HSE06 predicts that ZnCdSb2Te4Cl2 (C2/m, #12) has a formation energy from the elements of -0.44 eV/atom. HSE06 predicts that the (010) surface of Cu2GeSe3 (Cmc21) (10.1 Å film) has an E_vac − E_VBM of 5.51 eV.